bare zinc-blende ZnS(110), etch step HCl(g) → Cl (on 1 Zn) + H (on 1 S), with the surface's Zn-S parted (HCl splitting its H-Cl bond, starting over Zn and S), 1.22 nm² slab model by r²SCAN+rVV10 => scissile Cl–H bond length in the transition structure 1.67 angstrom, lower limit for the imaginary reaction-coordinate frequency of the activated complex 237 1/cm